Tc₂FeO₈ [C2/m] / r2SCAN+rVV10 / nearest-neighbour Tc–O distance: 1.69 Å / nearest-neighbour Fe–O distance: 1.99 Å
Lu3Os [Pnma] / r2SCAN / nearest-neighbour Lu–Os distance: 2.69 Å